We ran HSE06+SOC on Si0.46875Ge0.53125/Si on Si0.5Ge0.5(001) and found that its conduction-band offset (Si minus Si0.46875Ge0.53125) is -0.466 eV, its valence-band offset (Si0.46875Ge0.53125 minus Si) is 0.293 eV, its calculated band gap of Si0.46875Ge0.53125 is 0.965 eV and its calculated band gap of Si is 0.793 eV. When a GaW/a-ZrO2 gate stack is calculated with r2SCAN (remark: a learned potential made the glass), the vacuum work function of the electrode cleaved from the insulator is 4.427 eV and the work of adhesion W_ad for rigid separation is 0.957 J/m². We ran r2SCAN+rVV10 on Rh(110) (Fm-3m) covered by TiRe(110) (Pm-3m) and found that its work per unit area to separate the interface into two free surfaces is 5.34 J/m², its shortest nearest-neighbor distance across the interface is 2.42 Å and its junction contact potential is 0.23 eV. When the La(0001) (P63/mmc)/ScAlN2(010) (Pmc21) [wurtzite (10-10)] interface is calculated with r2SCAN+rVV10 with HSE06 band edges (remark: this method failed a lab check: a barrier's change between two metals on one substrate), the n-type Schottky barrier is 1.31 eV and the p-type Schottky barrier is 2.90 eV.